When In4BiSb3 (space group I4mm) is calculated with MACE-MPA-0 (machine-learned potential), the volume is 31.3 Å³/atom. When In4Al2As3Sb3 (space group P3m1) is calculated with PET-OMat-S (machine-learned potential), the formation energy is -0.15 eV/atom. We ran HSE06 on La6P4TeSe (space group C2/m) and found that its longitudinal speed of sound in a polycrystal is 4.876 km/s, its transverse speed of sound in a polycrystal is 2.830 km/s and its elastic Debye temperature is 305.8 K. When La2Pt2SbAs (space group C2/m) is calculated with MS0, the density of states within about 0.4 eV of the Fermi level is 0.374 states/eV per atom. When Ti2CuAl3 (space group R-3m) (+0.75% (11-20) biaxial strain) is calculated with r2SCAN, the magnetic moment is 0.31 μB/atom. When Ta3ZrW2 (space group P4/mmm) is calculated with HSE06, the density of states within about 0.2 eV of the Fermi level is 0.796 states/eV per atom. We ran r2SCAN on CdSbP (space group C2) and found that its electron effective mass is 0.23 m_e. We ran PET-MAD-S 1.6 (machine-learned potential) on MgZnS2 (space group I-42d) and found that its energy relative to the R3m structure is -9.04 meV/atom. When RbLiWO4 (space group I-4) (-1.2% uniaxial strain along [001]) is calculated with r²SCAN0, the calculated smallest direct gap is 7.615 eV, the energy relative to the unstrained cell is 0.201 meV/atom and the uniaxial stress, positive in tension is -0.305 GPa. When Zr2V3Mn (space group R-3m) is calculated with MS0, the density of states within about 0.2 eV of the Fermi level is 1.048 states/eV per atom. We ran HSE06 on Ag2AuIn (space group P4/mmm) and found that its density of states within about 0.2 eV of the Fermi level is 0.237 states/eV per atom and its mean Fermi velocity is 14.38 10⁵ m/s. We ran PBEsol on FrCu3S2 (space group P-3m1) and found that its elastic constant C13 is 14.49 GPa, its elastic constant C33 is 21.50 GPa, its elastic constant C44 is 14.93 GPa, its Poisson's ratio (Hill average) is 0.290, its longitudinal speed of sound in a polycrystal is 2.560 km/s and its transverse speed of sound in a polycrystal is 1.393 km/s. We ran PET-OMat-S (machine-learned potential) on Ta4Al2CN (space group P-3m1) (remark: without LO-TO splitting) and found that its highest zone-center phonon is 670 cm-1. We ran TASK on CdZnTe2 (space group R3m) (+4.5% shear deformation between [1-100] and [0001]) and found that its calculated smallest direct gap is 1.950 eV. We ran PET-OMat-S (machine-learned potential) on TiV2MoO6 (space group R3) (+2.4% biaxial strain in the (11-20) plane) and found that its energy relative to the unstrained cell is 7.473 meV/atom and its mean in-plane stress, positive in tension is 4.909 GPa. When Ag4Pd4Ge (space group I4/mmm) is calculated with HISS, the calculated band gap is 0.00 eV. We ran PBEsol on BaCaZnTe3 (space group Cmcm) (+2.25% shear deformation between [001] and [100]) and found that its energy relative to the unstrained cell is 1.029 meV/atom and its shear stress is 0.460 GPa. When CrAl (space group Cmcm) is calculated with PBEsol+SOC, the density of states within about 0.2 eV of the Fermi level is 0.849 states/eV per atom, the largest spin moment on one atom is 0.600 μB and the largest orbital moment on one atom, in size is 0.004 μB. We ran LDA on Zr5Ag (space group P4/mmm) and found that its density of states within about 0.2 eV of the Fermi level is 1.129 states/eV per atom. When MgCu2Zn2O5 (space group R3m) (on the lattice of MgCd2Zn2O5) is calculated with HSE06 (remark: doubtful: a missing or small moment may come from starting with too little spin, or none), the calculated band gap is 0.00 eV. We ran r2SCAN on CrCoPd2 (space group P4/mmm) (remark: doubtful) and found that its volume is 14.0 Å³/atom. When In3AlP3Sb (space group Pmm2) (+3% (100) biaxial strain) is calculated with revTPSS, the volume is 27.7 Å³/atom. We ran HSE06 on Ag2CdSiTe4 (space group I-42m) and found that its electron effective mass is 0.11 m_e. We ran r²SCAN+D4 on BaSr3SbBr5 (space group Imm2) (-0.8% biaxial strain in the (010) plane) and found that its calculated band gap is 1.70 eV.